Calculated properties

The band of the Si-O stretch of O bonded to C and Si (mixed with the symmetric Si-C stretch of CH3 bonded to Si; one mode per cell) at the reacting site after the step O-H* + SiMe3(OEt) → O-SiMe2(OEt)* + CH4 on α-cristobalite SiO2(101) with 4.9 single silanols per nm² (1.6 nm² cell) was studied in r2SCAN+rVV10 (remark: not checked against measurements; the product may have lower forms), where its IIR per cell (E ⊥ surface) equals 15 km/mol.